Simulation summary

Hf2Br6Cl (C2/m); HSE06; calculated lowest direct bandgap: 1.28 eV
tetragonal Ca2Eu2Bi2O (I4/mmm); r2SCAN+rVV10; volume: 27.4 Å³/atom